Simulation summary

With DFT-HSE06, we obtain for Sr on Hf's site next to Ta on Hf's site in monoclinic HfO2 in P21/c (charge 0, spin 1/2, about C1 symmetry, nucleus: O with 2 Hf at 2.03 to 2.09 Å, 1 O at 2.08 Å and 1 Sr at 2.37 Å, with the most spin) a ¹⁷O HFC principal value Aii (lowest in magnitude) of 33.8 MHz, a principal component of A(¹⁷O) with the second-largest magnitude of 35.6 MHz, a ¹⁷O principal hyperfine coupling constant (largest in magnitude) of -234 MHz and a core contribution to the ¹⁷O Fermi contact term of 76.9 MHz.
With DFT-HSE06, we obtain for Ga_Al-Ga_Al in alpha-Al2O3 (charge -1, spin 1/2, about C1 symmetry, nucleus: O with 2 Al at 1.80 to 1.89 Å and 1 Ga at 1.86 Å, 2.29 Å from the atom with the most spin) (remark: this charge is never the stable one) a ¹⁷O HFC principal value Aii (lowest in magnitude) of -65.7 MHz, a principal component of A(¹⁷O) with the second-largest magnitude of -65.9 MHz, a ¹⁷O principal hyperfine coupling constant (largest in magnitude) of -84.3 MHz and a core contribution to the ¹⁷O Fermi contact term of 3.65 MHz.
With DFT-HSE06, we obtain for an Ir_Zr center in monoclinic ZrO2 (charge +3, spin 2, about C1 symmetry, nucleus: O with 3 Zr at 2.17 to 2.24 Å, 2.92 Å from the atom with the most spin) a ¹⁷O HFC principal value Aii (lowest in magnitude) of 18.7 MHz, a principal component of A(¹⁷O) with the second-largest magnitude of 19.2 MHz, a ¹⁷O principal hyperfine coupling constant (largest in magnitude) of -73.1 MHz and a core contribution to the ¹⁷O Fermi contact term of 26.3 MHz.
Calculations on Be on Ga's site in β-Ga2O3 in C2/m (charge +1, spin 1, on the Ga site with 4 O at a mean 1.84 Å, about C1 symmetry, nucleus: O with 1 Be at 1.73 Å and 2 Ga at 1.93 to 2.13 Å, 2.67 Å from the atom with the most spin) with DFT-HSE06 (remark: a lower, rearranged state exists) yield a ¹⁷O HFC principal value Aii (lowest in magnitude) of 24.6 MHz, a principal component of A(¹⁷O) with the second-largest magnitude of 24.8 MHz, a ¹⁷O principal hyperfine coupling constant (largest in magnitude) of -148 MHz and a core contribution to the ¹⁷O Fermi contact term of 49.8 MHz.